Compound & Space group & System & Functional & Remark & Result \\
\hline
Pb6S5Se & P-3m1 & - & LDA & doubtful & mh* (harmonic average over directions) 0.122 m0 \\
Si2CN4 & Aea2 & - & GFN1-xTB (tight binding) & doubtful & mh* (harmonic average over directions) 2.668 m0 \\
SnGeO4 & P-421m & - & LDA & - & mh* (harmonic average over directions) 1.419 m0 \\
ScBiMn2O6 & R3 & - & PBE & doubtful & mh* (harmonic average over directions) 2.995 m0; maximum site-projected spin moment 4.223 μB \\
Pb3ZrHf2O9 & P4mm & - & rev-vdW-DF2 & - & mh* (harmonic average over directions) 0.599 m0 \\
LaScAl2O6 & P4/mmm & - & PBE & doubtful & mh* (harmonic average over directions) 0.844 m0 \\
KScTi2O6 & I-42m & at a pressure of 3 GPa & PBEsol & - & mh* (harmonic average over directions) 1.051 m0 \\
Ba2PbTiO6 & Pmm2 & uniaxial [100] strain of -3.6% & r2SCAN & doubtful: two programs disagree under PBEsol & mh* (harmonic average over directions) 2.301 m0 \\
AlIn3O6 & R3 & - & LAK & - & mh* (harmonic average over directions) 2.857 m0 \\
Hf2ZrTiS8 & P2/m & +3.38% shear strain between [010] and [001] & PBE+D3(BJ) & - & mh* (harmonic average over directions) 0.532 m0; E_strained − E_unstrained 1.003 meV atom⁻¹; shear stress 0.472 GPa \\
GaSbTe3 & Cc & - & PBE & doubtful & mh* (harmonic average over directions) 0.909 m0 \\
InGa3Al3N7 & Cm & - & rSCAN & doubtful & mh* (harmonic average over directions) 0.689 m0 \\
Pb3HfTi2O9 & Cmmm & at 4 GPa & PBEsol & - & mh* (harmonic average over directions) 0.434 m0 \\
YSc2In2N5 & Imm2 & - & r2SCAN+D3(BJ)+SOC & doubtful & mh* (harmonic average over directions) 0.440 m0 \\
cubic CsGeBr3 & Pm-3m & - & SCAN & - & mh* (harmonic average over directions) 0.056 m0 \\
LaYAl2O6 & P4/mmm & - & PBEsol & - & mh* (harmonic average over directions) 0.804 m0 \\